Simulation summary

Crystal & Space group & Case & Theory & Result \\
\hline
La3Pd4Ag4 & Immm & - & SevenNet-0 (machine-learned potential) & average volume per atom 22.3 A^3/atom \\
CuCoBa2N & P4/mmm, No. 123 & - & PBEsol & lowest zone-center optical phonon frequency (negative if imaginary) 40.34 cm^-1 \\
Fe2CdO4 & Imma, No. 74 & at the lattice parameters of MgFe2O4 & SevenNet-l3i5 (machine-learned potential) & G_VRH 39.42 GPa; aggregate Young's modulus Y (VRH) 111.2 GPa; Poisson's ratio (Hill) 0.410; longitudinal wave velocity of the polycrystalline aggregate 6.443 km s⁻¹; polycrystalline transverse sound velocity 2.517 km s⁻¹; elastic Debye temperature θD 382.1 K \\
RuMn & Imma, No. 74 & - & PBEsol+SOC & density of states within about 0.2 eV of the Fermi energy 1.042 states/eV per atom; highest spin magnetic moment among all atomic sites 3.117 Bohr magnetons; largest orbital moment magnitude on any atom 0.033 Bohr magnetons \\
ReWNb2S8 & Pmm2, No. 25 & at the lattice parameters of Nb2WReSe8 & PBEsol & net magnetization 0.00 μ_B/atom \\
Sn3Ba8GeP8 & P1, No. 1 & -1.6% equibiaxial strain in (001) & PBEsol & effective mass of electrons 0.45 mₑ \\
Ni4AuIn & C2/m & at 2.5 GPa & PBEsol & density of states within about 0.2 eV of the Fermi energy 1.201 states/eV per atom \\
NaGeP & R3m, No. 160 & - & PBEsol & lowest zone-center optical phonon frequency (negative if imaginary) 104.8 cm^-1 \\
CrAlCa2F10 & P-1, No. 2 & at a pressure of 6 GPa & PBEsol & net magnetization 0.21 μ_B/atom \\
NiSc5Mg4 & P4/mmm, No. 123 & -1% [001] uniaxial strain & r²SCAN+rVV10 & density of states within about 0.2 eV of the Fermi energy 0.840 states/eV per atom; strain energy Es 0.317 meV/atom; applied uniaxial stress (σ > 0 for tension) -0.347 GPa \\
HfYSb & P4/nmm, No. 129 & - & WC & elastic stiffness coefficient c33 170.4 GPa; elastic stiffness coefficient c44 43.65 GPa; Poisson's ratio (Hill) 0.300; longitudinal wave velocity of the polycrystalline aggregate 4.165 km s⁻¹; polycrystalline transverse sound velocity 2.224 km s⁻¹; elastic Debye temperature θD 255.2 K \\
As2S3 & R-3c, No. 167 & - & MACE-MPA-0 (machine-learned potential) & elastic stiffness coefficient c11 16.27 GPa; elastic stiffness coefficient c12 22.40 GPa; elastic stiffness coefficient c13 2.70 GPa; elastic stiffness coefficient c33 29.65 GPa; elastic stiffness coefficient c44 -4.69 GPa \\
FePt2Ga & I4/mmm & - & v2-sregTM & density of states within about 0.2 eV of the Fermi energy 0.390 states/eV per atom; mean Fermi speed 5.476 10⁵ m/s; spin polarization near the Fermi level -38.68 %; highest spin magnetic moment among all atomic sites 2.963 Bohr magnetons \\
Y5NiSe4 & I4/m & - & MACE-MPA-0 (machine-learned potential) & average volume per atom 24.2 A^3/atom \\
Bi6FeO12 & R-3, No. 148 & - & CHGNet 0.3.0 (machine-learned potential) & lowest zone-center optical phonon frequency (negative if imaginary) 30.16 cm^-1 \\
Pd2Si & Fm-3m, No. 225 & - & optB86b-vdW & density of states within about 0.2 eV of the Fermi energy 0.596 states/eV per atom; mean Fermi speed 5.585 10⁵ m/s \\